Calculated properties

SrZrO3 [Pnma] by GW (G₀W₀@r²SCAN) -> calculated direct band gap 5.93 eV, quasiparticle renormalization factor Z at the VBM 0.76, renormalisation factor Z at the conduction-band minimum 0.82, calculated energy gap including spin-orbit interaction 5.89 eV, calculated smallest same-k valence-to-conduction gap with SOC 5.93 eV
alpha-(O2)AuF6 by HSE -> calculated direct band gap 1.80 eV
C10H8Cl2N2O2 [Cc] by HSE -> calculated direct band gap 4.40 eV, calculated energy gap including spin-orbit interaction 4.38 eV
Ag3As11 [Cm] by HSE -> calculated direct band gap 1.19 eV, calculated energy gap including spin-orbit interaction 0.77 eV
KNa2AlH6 [R3] by HSE -> calculated direct band gap 4.31 eV, calculated energy gap including spin-orbit interaction 3.85 eV
RbCaBrCl2 [P4mm] by HSE -> calculated direct band gap 6.19 eV, calculated energy gap including spin-orbit interaction 5.84 eV, calculated smallest same-k valence-to-conduction gap with SOC 6.07 eV
ditellurium bromide [Cm] by HSE -> calculated direct band gap 1.13 eV, calculated energy gap including spin-orbit interaction 0.91 eV, calculated smallest same-k valence-to-conduction gap with SOC 1.00 eV; vs lab value: Te2Br (phase not stated): band gap 0.6 eV (single crystal, electrical conductivity vs temperature)
RbRuOsO6 [Imma] by HSE -> calculated direct band gap 0.45 eV
Fr2AsCl5 [I4mm] by HSE -> calculated direct band gap 4.32 eV, calculated energy gap including spin-orbit interaction 4.07 eV, calculated smallest same-k valence-to-conduction gap with SOC 4.31 eV
K2MoCl2F4 [C2/m] by HSE -> calculated direct band gap 2.55 eV
In5IBr4 [C2/m] by HSE -> calculated direct band gap 1.27 eV, calculated energy gap including spin-orbit interaction 1.21 eV, calculated smallest same-k valence-to-conduction gap with SOC 1.22 eV
C10H10FNO3S [P-1] by r²SCAN+rVV10 -> calculated direct band gap 1.67 eV
Tl2CeNpO6 [Fm-3m] by HSE -> calculated direct band gap 2.53 eV
Ho3InS6 [Pnnm] by HSE (remark: 4f levels left out) -> calculated direct band gap 1.81 eV
Am2MoN4 [Fddd] by HSE -> calculated direct band gap 1.22 eV
Tl2PdPt3S6 [P-3m1] by HSE -> calculated direct band gap 0.84 eV, calculated energy gap including spin-orbit interaction 0.71 eV, calculated smallest same-k valence-to-conduction gap with SOC 0.76 eV
HgTeCl [C2/m] by r²SCAN+rVV10 -> calculated direct band gap 1.10 eV, calculated energy gap including spin-orbit interaction 0.81 eV
MnTaVO6 [P-31c] by HSE -> calculated direct band gap 2.08 eV, calculated energy gap including spin-orbit interaction 2.06 eV
MgGaCrO4 [P4122] by HSE -> calculated direct band gap 4.83 eV
Pu2TeF4 [R-3m] by HSE -> calculated direct band gap 1.36 eV
Mg2HfTiN4 [P2/m] by GW (G₀W₀@r²SCAN) -> calculated direct band gap 1.67 eV, quasiparticle renormalization factor Z at the VBM 0.76, renormalisation factor Z at the conduction-band minimum 0.75, calculated energy gap including spin-orbit interaction 1.66 eV, calculated smallest same-k valence-to-conduction gap with SOC 1.66 eV
RbPbTmBr6 [P312] by HSE (remark: 4f levels left out) -> calculated direct band gap 4.96 eV
AgUI6 [P-31m] by HSE -> calculated direct band gap 1.47 eV
rubidium germanium iodide [Pna21] by r²SCAN+rVV10 -> calculated direct band gap 1.63 eV, calculated energy gap including spin-orbit interaction 1.51 eV
Rb3WF6 [P4/mnc] by HSE -> calculated direct band gap 2.55 eV
CsPbNiF6 [P312] by HSE -> calculated direct band gap 1.57 eV, calculated energy gap including spin-orbit interaction 1.19 eV
Li2V(CO3)(PO4) [P21] by HSE -> calculated direct band gap 3.50 eV
C16H20Gd2O20S2 [P-1] by HSE -> calculated direct band gap 4.76 eV
Ba3IrO6 [C2/m] by r²SCAN -> calculated direct band gap 0.88 eV, calculated energy gap including spin-orbit interaction 0.68 eV
ScHCl2 [P63/mmc] by HSE -> calculated direct band gap 4.19 eV, calculated energy gap including spin-orbit interaction 4.17 eV
CsEuMnO3 [Cmcm] by r²SCAN+U -> calculated direct band gap 0.24 eV
Cs4(O2)6Br [Im-3] by HSE -> calculated direct band gap 1.31 eV